Within LAK ΔSCF on r2SCAN geometries, a Ga atom (neighbours O at 1.86, 1.94, 2.02 and 2.07 Å; H at 1.61 Å; nearest metal Ga at 2.76 Å; 1.61 Å from the defect) at interstitial H (charge -1; as H on metal; nearest metals Ga at 1.6 Å, Zn at 1.7 Å, Ga at 3.1 Å, Ga at 3.1 Å and Ga at 3.1 Å) in a-InGaZnO4 (low density, 5.53 g/cc) (remark: not checked against measurements; a learned potential made the glass; usually not the lowest form at this charge; without the cell's charged background, about 0.2 eV higher per unit of positive charge) is found to have a Ga 2p core-level binding energy shift relative to the Ga average in the defect-free film of -0.12 eV. An interstitial N atom in cubic gallium arsenide (charge +1, atom: Ga with 1 N at 1.87 Å and 2 As at 2.35 to 2.36 Å, 1.9 Å from the defect) was studied in HSE06 ΔSCF on r2SCAN geometries (remark: such values missed their lab check, which had only other elements; one k-point can split like atoms by about 0.3 eV), where its Ga 2p core-level binding energy shift from the defect-free crystal equals 0.59 eV. A random atom in a-In–Ga–Zn–O with cation ratio In:Ga:Zn = 3:1:2 (pristine structure) was studied in r2SCAN ΔSCF (remark: not checked against measurements; a learned potential made the glass), where its mean Ga 2p core-level binding-energy shift over 14 sites (relative to the Ga mean in the defect-free film) equals -0.03 eV, its lowest Ga 2p core-level shift among 14 sites, relative to the mean Ga 2p binding energy of the defect-free film equals -0.30 eV, its Ga 2p core-level shift (CLS) from the mean Ga 2p BE of the defect-free film, maximum across 14 sites equals 0.29 eV, its 1σ spread of the Ga 2p core-level binding-energy shift over 14 sites equals 0.17 eV, its mean Ga 2p core-level binding-energy shift over the 9 sites bonded to 4 O (relative to the Ga mean in the defect-free film) equals 0.02 eV and its mean Ga 2p core-level binding-energy shift over the 5 sites bonded to 5 O (relative to the Ga mean in the defect-free film) equals -0.11 eV. The nearest metal to an H on metal at an O vacancy holding one H (charge +1) in In-Ga-O in the amorphous phase (In:Ga at. ratio 1:5) was studied in r2SCAN ΔSCF (remark: not checked against measurements; a learned potential made the glass; without the cell's charged background, about 0.2 eV higher per unit of positive charge; some sites include a lasting rearrangement of the glass), where its Ga 2p XPS binding-energy shift from the element's average in the defect-free film (mean over 6 Ga-occupied sites) equals 0.14 eV, its Ga 2p XPS binding-energy shift from the element's average in the defect-free film (lowest of 6 sites occupied by Ga) equals -0.30 eV, its shift in Ga 2p core-electron binding energy (ΔCEBE) from the Ga average of the film without defects, maximum of 6 gallium sites equals 0.48 eV, its Ga 2p core-level binding energy shift relative to the Ga average in the defect-free film, averaged over the 3 sites bonded to 3 O and 1 H equals 0.09 eV and its Ga 2p core-level binding energy shift relative to the Ga average in the defect-free film, averaged over the 3 sites bonded to 4 O and 1 H equals 0.19 eV.